DFT results

Within hybrid DFT (HSE06), Cl on O's site next to Nb on Zr's site in monoclinic ZrO2 (P21/c) (charge -1, spin 1/2, on the O site with 3 Zr at a mean 2.09 Å, about C1 symmetry, nucleus: Zr with 6 O at 2.03 to 2.26 Å and 1 Cl at 2.61 Å, 3.62 Å from the atom with the most spin) (remark: hardly checked against measurements for such a metal; the isotropic part lacks core polarization) is found to have an axial ⁹¹Zr hyperfine coupling b (A∥ = a + 2b) of -0.86 MHz.